With LDA, we obtain for NTiW(110) (space group I41md, #109) (4.5 Å film) a density of states within about 0.2 eV of the Fermi level of 0.960 states/eV per atom.
Calculations on AgAlCu2 (space group P4mm, #99) with SevenNet-0 (machine-learned potential) (remark: doubtful: it relaxed to a cell whose proportions differ from the given one's by over 8%) yield a volume of 14.0 Å³/atom.
Calculations on a Ga atom occupying a Mg lattice site (Ga_Mg) (site 2 of 5) in InMg14Sn (space group P4/mmm, #123) (1 in 28) with r²SCAN yield a density of states within about 0.4 eV of the Fermi level of 0.379 states/eV per atom.
With r²SCAN, we obtain for a neutral B vacancy (V_B) in AsB4PSb2 (space group I-42m, #121) (32-atom cell, from the pure elements) (remark: doubtful) a defect formation energy of 1.48 eV.
Calculations on BaNOY(110) (space group Pca21, #29) (10.9 Å film) with HISS yield an electron affinity of 0.78 eV.
Calculations on a Cr atom occupying a vanadium lattice site (Cr_V) in Cr3Si-type AuV3 (1 in 24) with PBEsol (remark: doubtful) yield a net spin moment of the cell of 4.888 μB.
Calculations on S4V5(101) (space group I4/m, #87) (8.8 Å film) with PBEsol yield a surface energy of 1.86 J/m2.
With r²SCAN, we obtain for the (100) surface of WPtNi2 (space group I-4m2) (7.3 Å film) a work function of 5.16 eV.
Calculations on a neutral Ge-on-Sn antisite defect (Ge_Sn) (site 1 of 4) in ordered Sn0.4Ge0.6 (space group Cm, #8) (30-atom cell) with LDA yield a density of states within about 0.4 eV of the Fermi level of 0.069 states/eV per atom.
Calculations on a Ti atom occupying a Bi lattice site (Ti_Bi) in Bi2O6Sr (space group P-31m, #162) (1 in 6) with PBEsol yield a substitution energy of -4.62 eV.
With r²SCAN, we obtain for F substituting for C in HfRu3C (space group Pm-3m) (1 in 8) a substitution energy of 3.45 eV.
With r²SCAN, we obtain for CuGe2Zr (space group P4/nmm, #129) a lattice constant a of 3.784 Å and a lattice constant c of 9.214 Å.